PBE0-D3(BJ) run on the gas-phase reaction Ti(MeCp)(NH2)3 → Ti(MeCp)(NH2)2 + NH2 finished: Ti-N bond length to the leaving ligand in the reactant = 1.906 angstrom, Wiberg-Mayer bond order to the leaving group (total) = 1.05, relaxed force constant (1/compliance constant) of the scissile bond = 301 N/m, atoms-in-molecules (AIM) charge on the leaving ligand in the reactant = -0.54 e, bond snapping energy (electronic, unrelaxed fragments) = 368 kJ/mol
rev-vdW-DF2 run on Ti5Si4 [P41212] finished: ω_max (no LO–TO splitting) = 456 cm-1, zero-point vibrational energy = 0.051 eV/atom, vibrational entropy S_vib(298 K), per mol f.u. = 195.0 J/(mol K)
optB88-vdW//rev-vdW-DF2 run on CO-precovered Ir(111) (5.8 CO per nm²) with adsorbed HCl, in-plane cell area 1.03 nm² (remark: the same calculation in rev-vdW-DF2 missed its lab check on clean surfaces) finished: binding energy to the surface (negative if bound) = -0.32 eV
rev-vdW-DF2 run on NH3(a) → NH2(a) + H(a) on the Ru(10-15) surface with a preadsorbed oxygen density of 8.9 atoms/nm², in-plane cell area 1.35 nm² (remark: this method missed its lab check on clean surfaces' barriers; the barrier may be too high, as the path starts above the reactants' lowest state; the layer rearranges into a higher form than its reference, and a lower one may exist; the search may have missed a lower arrangement of the layer) finished: change in apparent activation energy relative to the clean surface, both measured from the gas phase = 0.63 eV
rev-vdW-DF2//r2SCAN+rVV10 run on rearranged form of bare β-Ga2O3(010), after replacing 7.3 O per nm² by S, reaction O(surface) + H2S(g) → S(surface) + H2O(g), surface area of 1.37 nm² per cell (remark: not checked against measurements; a rebuilt layer, which a real surface needn't reach) finished: mean reaction energy between zero coverage and this coverage = -0.79 eV, mean energy of reaction for raising the coverage from 5.1 per nm² to this value = -0.40 eV
rev-vdW-DF2//r2SCAN+rVV10 run on bare Cu(111), reaction [C6H4N3]* + HfCp(NMe2)3 → NMe2* + [C6H4N3]Hf(C5H5)(NMe2)2* (HfCp(NMe2)3 = (cyclopentadienyl)tris(dimethylamido)hafnium) at a full inhibitor layer of benzotriazole (bound by benzotriazole → C6H4N3* + ½ H2; 4.7 per nm²), less one molecule per cell,, 1.48 nm² cell (remark: not checked against measurements; a surface atom is drawn up, over an unknown barrier) finished: energy of the adsorbed products relative to the separated reactants = 0.24 eV
B2GP-PLYP-D3(BJ)//ωB97X-D3(BJ) run on gaseous InCl2(OSiMe3), name: dichloro(trimethylsiloxo)indium (remark: not checked against measurements) finished: vertical IE = 10.26 eV, adiabatic ionization potential = 9.10 eV, EA_vert = 0.92 eV, adiabatic electron affinity (AEA) = 2.25 eV, anion VDE = 3.49 eV
PBE0-D3(BJ)//ωB97X-D3(BJ) run on gas-phase dissociative electron attachment e⁻ + c-C4H6F2 → C4H5F2 (SMILES FC1(F)[CH]CC1) + H⁻, parent molecule: 1,1-difluorocyclobutane (remark: not checked against measurements) finished: thermochemical threshold at 0 K = 3.54 eV
r2SCAN-D4//ωB97X-D3(BJ) run on gas-phase electron-impact dissociative ionization VS + e⁻ → S⁺ + V + 2e⁻ (remark: not checked against measurements; a ground state's spin is unsure) finished: thermochemical threshold at 0 K = 15.52 eV
RPBE//r2SCAN+rVV10 run on LaF3 bulk phase [P-3c1], etch reaction LaF3(s) + 2 Hhfac(g) → LaF(hfac)2(g) + 2 HF(g) (remark: only r2SCAN+rVV10 has a lab check's verdict) finished: energy of the overall reaction per atom removed = 1.89 eV
PBEsol ΔSCF on r2SCAN geometries run on cubic Y2O3 [Ia-3], vacancy of Y, charge -3, on the Y site with 6 O at 2.28 Å, atom: Y with 6 O at 2.14 to 2.42 Å, 3.5 Å from the defect (remark: such values missed their lab check, which had only other elements) finished: Y 3d BE shift referenced to the same crystallographic site in the pristine host = -1.00 eV, ΔEB(Y 3d) relative to the perfect-crystal Y site average = -1.02 eV
PBE0-D3(BJ) run on gaseous Si(OMe)3(SH) finished: molecular dipole = 1.14 D, HOMO level = -7.50 eV, computed E_LUMO − E_HOMO = 7.25 eV, zero-point energy (ZPE) = 364.3 kJ/mol, standard-state entropy at 298 K = 467 J/(mol K), harmonic vibrational frequency of the most intense IR band = 1144 cm-1
rev-vdW-DF2 run on the reaction CH2CO* → CH2C* + O* on Pt(111) (remark: not checked against measurements) finished: ΔE_rxn (species adsorbed separately) = 0.66 eV
PBE0-D3(BJ)//ωB97X-D3(BJ) run on gas-phase dissociative ionization e⁻ + n-Si4H10 → SiH3SiH2SiH2SiH2⁺ (rearranged) + H + 2 e⁻, parent molecule: tetrasilane (remark: not checked against measurements) finished: thermochemical threshold at 0 K = 10.02 eV
BEEF-vdW on rescaled rev-vdW-DF2 geometries run on Ti5Si3(0001) slab with one B atom substituted at the Ti site 0.2 Å below its Si/Ti-terminated surface, off-site relaxation of B (remark: the same calculation in rev-vdW-DF2 missed its lab check on pure metals) finished: formation energy of substitutional B at the Ti site relative to BH3(g) − 3/2 H2(g) and Ti(s) = 0.61 eV, seg. energy (ref. like site at depth 5.1 Å, negative favors this site) = -1.71 eV
scalar-relativistic ωB97M-V run on an isolated pair of neutral Zn and Ru atoms, lowest electronic state found, relative to the separate atoms (remark: not checked against measurements) finished: V(r = 0.7 Å) = 590.3 eV, V(r = 0.8 Å) = 347.5 eV, V(r = 0.9 Å) = 214.0 eV, V(r = 1 Å) = 134.4 eV, V(r = 1.1 Å) = 84.93 eV, V(r = 1.2 Å) = 54.01 eV
r²SCAN run on NiSi [Pnma], free-standing 0.64 nm diameter [100] nanowire, 14 atoms per repeat, as Ni7Si7 (remark: not checked against measurements; partly reconstructed from the ideal cut; magnetic here, unlike the bulk, perhaps spuriously) finished: formation energy per atom relative to the parent bulk crystal at 0 K = 0.899 eV/atom, (E − E_bulk)/A at 0 K (A the nominal surface area) = 1.95 J m⁻²
PBEsol + Boltzmann transport with a constant mean free path run on tetragonal MoSi2, r2SCAN-optimized geometry (remark: the same calculation in r2SCAN missed its lab check) finished: ordinary low-field Hall coefficient RH for B ∥ a at 295 K (negative for electrons) = -13.4 ×10⁻¹⁰ m³/C, initial slope dρ_H/dB of the ordinary Hall resistivity at 295 K for B ∥ c (negative if electron-like) = 40.7 ×10⁻¹⁰ m³/C, orientationally averaged weak-field ordinary Hall coefficient at 295 K = 4.62 ×10⁻¹⁰ m³/C
ωB97M-V/SMD//B3LYP-D4 run on GeH(GeH3)2–H + HF reaction in water (Ge–H cleavage, germanium cluster model), 1 further explicit water, etchant at 1 mol/L, direct path with no adduct (remark: this method missed its lab check; ωB97M-V's barriers for Ge and SiGe are far above those from measured etch rates) finished: gas-phase electronic contribution to the activation free energy at 25 °C = 230.4 kJ/mol, continuum solvation component of the Gibbs free energy barrier at 25 °C = -100.7 kJ/mol, ZPE correction to the activation free energy at 25 °C = -9.9 kJ/mol, thermal contribution to the activation enthalpy (excluding zero-point energy) at 25 °C = 2.9 kJ/mol, −TΔS‡ at 25 °C = 37.2 kJ/mol
PBEsol on rescaled r2SCAN geometries (VASP) run on BP [F-43m], In on B's site at the coherent twin boundary on (111), a rotation twin, charge 0, relative to its site in the bulk (remark: not checked against measurements) finished: relative energy of the site in a hexagonally stacked layer 1.0 Å from the fault centre towards the anion-terminated face = -0.181 eV, site energy at 1.6 Å from the fault center toward the cation face (cubic stacking) = -0.142 eV
LC-ωPBE-D3(BJ)/SMD//B3LYP-D4 run on Si-Si dimer bond cleavage step of silicon etching by aqueous HF2⁻ (modeled at Si(OH)-Si in a cage of nine Si atoms cut from Si(100) and capped with H), extra explicit waters: 3, etchant: 1 M, mechanism: associative (remark: this method missed its lab check) finished: ΔG of the reactant complex vs. separated reactants (25 °C) = 18.5 kJ/mol, Gibbs energy change at 25 °C on going from the separated reactants to transition state 1 (Si-F formation accompanied by 2 H transfers) = 59.3 kJ/mol, ΔG(INT1, adduct) at 25 °C relative to separated reactants = 47.2 kJ/mol, Gibbs energy change from the separated reactants to transition state 2 (Si–Si bond scission) at 25 °C = 64.5 kJ/mol, second-intermediate free energy referenced to the free reactants (bond broken, entering group bonded to the centre, 25 °C) = 54.1 kJ/mol, Gibbs free energy change at 25 °C from the isolated reactants to the third transition state (transfer of hydrogen) = 59.5 kJ/mol
rev-vdW-DF2 run on HfBr adsorbate on the Si termination of HfSi(210) (axis convention b < c < a) finished: Bader charge on the adsorbate (net) = 0.27 e, work-function difference between the surface with and without the adsorbate, one adsorbate per 1.07 nm² = -0.30 eV, maximum harmonic vibrational wavenumber of the adsorbate = 198 cm-1
HSE06 run on rock-salt MgO, vacancy on Mg's site, net charge -2 e (remark: a lower structure may have been missed; this charge state may not be the stable one) finished: oxygen–vacancy separation for the 6 closest oxygen atoms = 2.23 angstrom
optB88-vdW//r2SCAN+rVV10 run on bare tungsten(110), reaction [C2H5S]* + Hf(NMe2)4 → NMe2* + [C2H5S]Hf(NMe2)3 (Hf(NMe2)4 = tetrakis(dimethylamido)hafnium) at a full inhibitor layer of ethanethiol (bound by EtSH → C2H5S* + ½ H2; 6.1 per nm²), less one molecule per cell,, A = 1.48 nm² per cell (remark: not checked against measurements; from a constrained structure, not a true saddle) finished: ΔETS (vs. separated reactants) = 1.09 eV, activation barrier from the adsorbed state = 1.81 eV
r2SCAN-D4//ωB97X-D3(BJ) run on the gas-phase dissociative ionization e⁻ + AlMe2(OSiH3) → AlMe2⁺ + SiH3O + 2 e⁻ (remark: not checked against measurements) finished: thermochemical threshold at 0 K = 11.90 eV
r2SCAN+rVV10 run on amorphous Si3N4 slab bearing 4.3 NH2 and 4.3 NH per square nanometer of surface, etch step (*N)SiF3 + H2O(g) → *NH + SiF3(OH)(g) (H2O breaking the last Si-N back bond; once the site has reacted with 2 HF; the site also has a dative bond to *NH2), reacting Si initially bonded to three F (1.61, 1.61, 1.63 Å) and two N (1.73, 2.15 Å), breaking the 1.73 Å bond, cell area 1.16 nm² (remark: one patch of a glass that a learned potential made; one site of one small amorphous model; the surface is metastable, as it has a lower form) finished: zero-point vibrational energy (ZPVE) correction to the barrier height from the adsorbed state = -0.06 eV, zero-point energy correction to the TS energy with respect to the isolated reactants = 0.02 eV, ZPE correction to the reactant adsorption energy = 0.08 eV
HSE06-D3(BJ)//r2SCAN+rVV10 run on β-ZrF4(100) surface, reaction ZrCl3* + F* → Zr vacancy + ZrFCl3(g) at a top Zr atom (originally bonded to 6 F), surface area of 1.54 nm² per cell (remark: not checked against measurements; a state may be metastable) finished: E_des(etch product) = 2.62 eV
RPBE//r2SCAN+rVV10 run on bare Ge(001)-2×1 surface, reaction GeH4(g) → GeH3* + H* (dissociative adsorption; GeH3 goes to the Sn atom and H to the Ge atom) at the two atoms of one dimer (bare Ge and bare Sn), A = 2.56 nm² per surface cell (remark: r2SCAN+rVV10 missed its lab check on barriers; the saddle covers only part of the step) finished: activation energy from the adsorbed state = 0.38 eV, relative energy of the transition state (zero = separated reactants) = 0.60 eV
r²SCAN run on amorphous In-Ga oxide (In:Ga = 1:1), In atom (bonded to 6 O; 2.72 Å from the defect) at interstitial H (charge +1; as a hydroxyl; nearest metals Ga at 2.5 Å, Ga at 2.6 Å, In at 2.7 Å, In at 3.0 Å and In at 3.0 Å) (remark: such values missed their lab check, which had only other elements; a learned potential made the glass) finished: ¹¹⁵In quadrupolar coupling constant C_Q = -105 MHz, EFG tensor asymmetry = 0.78
binary-encounter-Bethe (BEB) theory on Hartree-Fock orbitals with an ωB97M-V threshold run on gaseous GeCl4(NHMe2), name: tetrachloro(dimethylamine)germanium (remark: not checked against measurements) finished: Maxwellian electron-impact ionization rate coefficient at Te = 2 eV = 3.7e-16 m³/s, Maxwellian electron-impact ionization rate coefficient at Te = 3 eV = 3.6e-15 m³/s, Maxwellian electron-impact ionization rate coefficient at Te = 5 eV = 2.7e-14 m³/s, Maxwellian electron-impact ionization rate coefficient at Te = 10 eV = 1.5e-13 m³/s
PW6B95-D3(BJ)//ωB97X-D3(BJ) run on gas-phase formation of Hf(HCOO)F3 and HF from HfF4 and HCOOH by protonolysis (remark: the same calculation in ωB97M-V missed its lab check on transition metals' reaction enthalpies) finished: H(products) − H(reactants) at 298 K = 11.5 kJ/mol
B2GP-PLYP-D3(BJ)//ωB97X-D3(BJ) run on the gas-phase dissociative ionization e⁻ + GeCl2(PMe3) → GeCl2⁺ + PMe3 + 2 e⁻ (remark: not checked against measurements) finished: thermochemical threshold at 0 K = 11.30 eV